At the DFT-PBEsol level, tetragonal TiCu₂Ag₂Te₄ in I4̄2m, no. 121 (biaxially strained by -0.75% in the (001) plane) shows a volume of 25.3 Å³ per atom.
At the DFT-r2SCAN level, Lu3ScSe3O4 in Amm2 (remark: without LO-TO splitting) shows a highest zone-center phonon frequency of 546 cm⁻¹.
At the PET-OMat-S (machine-learned potential) level, trigonal Cu₂BaSrAs₂ in P3̄m1, no. 164 shows an elastic constant C44 of 32.22 GPa, a Poisson's ratio (Hill average) of 0.219, a longitudinal speed of sound in a polycrystal of 4.248 km/s, a transverse speed of sound in a polycrystal of 2.547 km/s and an elastic Debye temperature of 290.1 K.
At the DFT-r2SCAN level, Hg5S3Te2 in I-4m2 shows a density of 7.605 g/cm³, a mean distance to the nearest neighbour of 2.660 Å, a lattice constant a of 4.418 Å, a lattice constant c of 30.30 Å and a mean distance from the Hg site to its 4 nearest neighbours of 2.683 Å.
At the DFT-r2SCAN level, Cs2KRbCa4Sb4 in I4mm shows a calculated band gap of 1.95 eV.
According to DFT-HSE06, monoclinic NiRhHg₃Mg in C2/m, no. 12 has a calculated band gap of 0.00 eV.
At the PET-OMAD-S (machine-learned potential) level, BeO2 in Pa-3 (+1% biaxial strain in the (001) plane) shows an energy relative to the unstrained cell of 1.362 meV/atom and a mean in-plane stress, positive in tension of 3.261 GPa.
According to PET-OMAD-S (machine-learned potential), rhombohedral ZnPb₃Se₂Te₂ in R3̄m, no. 166 has an elastic constant C11 of 46.61 GPa, an elastic constant C12 of 54.40 GPa, an elastic constant C13 of 41.05 GPa, an elastic constant C33 of 77.37 GPa and an elastic constant C44 of 25.88 GPa.
According to DFT-PBEsol, rhombohedral In₂Lu₂S in R3̄m, no. 166 has a density of 8.572 g/cm³, a mean distance to the nearest neighbour of 2.682 Å, a lattice constant a of 3.566 Å, a lattice constant c of 32.27 Å and a mean distance from the Lu site to its 3 nearest neighbours of 2.603 Å.
According to DFT-PBEsol, rhombohedral AlBiF₆ in R3̄, no. 148 has a static dielectric constant of 8.5.
At the DFT-PBEsol level, rhombohedral Ga₂In₅AsSb₆ in R3m, no. 160 shows a volume of 31.9 Å³ per atom.
According to DFT-r2SCAN, V3Ir5 in Amm2 has a density of states within about 0.2 eV of the Fermi level of 0.739 states/eV per atom.